Calculated properties

With PBEsol, we obtain for MoCoNi2Al2 in I4/mmm an alloy formation enthalpy from the P4/mmm parent compounds MoNi3Al2 and MoCo3Al2 of 9.754 meV atom⁻¹, a polycrystalline Poisson's ratio ν (Hill average) of 0.317, a speed of sound (longitudinal, polycrystalline) of 6.436 km/s, a transverse elastic wave velocity in the polycrystal of 3.332 km/s and a θ_D^el of 485.8 K.